Calculated properties

r2SCAN run on MgZr2Rh (P4mm, No. 99), neutral vacancy on the Rh sublattice, 32-atom simulation cell finished: mean radial displacement of the defect's first coordination shell (positive outward) = -0.029 Å, largest displacement of a host atom = 0.079 Å
PBEsol run on HgZn4S3Te2 (Cm), neutral S vacancy (site 2 of 3), 30-atom cell finished: mean radial displacement of the defect's first coordination shell (positive outward) = -0.199 Å, largest displacement of a host atom = 0.823 Å
r2SCAN run on Y2Rh3Si (P63/mmc, No. 194), neutral Rh antisite on the Y site, 36-atom simulation cell finished: mean radial displacement of the defect's first coordination shell (positive outward) = -0.053 Å, largest displacement of a host atom = 0.371 Å
r2SCAN run on Al4CN2O (I-42m, No. 121), neutral C antisite on the N site, 40-atom simulation cell finished: mean radial displacement of the defect's first coordination shell (positive outward) = 0.049 Å, largest displacement of a host atom = 0.069 Å
r2SCAN run on Sr3Fe2SnO9 (P-3), neutral Sr vacancy (site 2 of 2), 45-atom cell finished: mean radial displacement of the defect's first coordination shell (positive outward) = 0.103 Å, largest displacement of a host atom = 0.131 Å
r2SCAN run on Rb2SeF4Br2 (I4/mmm, No. 139), neutral vacancy on the Se sublattice, 36-atom simulation cell finished: mean radial displacement of the defect's first coordination shell (positive outward) = -0.017 Å, largest displacement of a host atom = 2.292 Å
r2SCAN run on Ta2CoAl3 (R-3m, No. 166), neutral vacancy on the Ta sublattice, 24-atom simulation cell finished: mean radial displacement of the defect's first coordination shell (positive outward) = 0.009 Å, largest displacement of a host atom = 0.058 Å
r2SCAN run on ScIn2Hf4N7 (C2/m, No. 12), neutral vacancy on the Hf sublattice (site 1 of 2), 28-atom simulation cell finished: mean radial displacement of the defect's first coordination shell (positive outward) = 0.138 Å, largest displacement of a host atom = 0.209 Å